Computed values

BaGa2GeO6 (space group R-3), R-3 order with 33% unlike pairs | WC (remark: doubtful: it includes the strain energy of another functional's geometry) | energy relative to the R-3 order with 67% unlike pairs 82.75 meV/atom
TiSn$_{2}$Te$_{6}$ (space group No. 148), R3 ordered phase, 33% dissimilar pairs | PET-OMat-S (machine-learned potential) (remark: doubtful: it includes the strain energy of another functional's geometry) | energy relative to the R-3 order with 67% unlike pairs 8.993 meV/atom
Sc2InGaO6 (space group R3), R3 order with 67% unlike pairs | LDA (remark: doubtful: it includes the strain energy of another functional's geometry) | energy relative to the R-3 order with 67% unlike pairs -1.287 meV/atom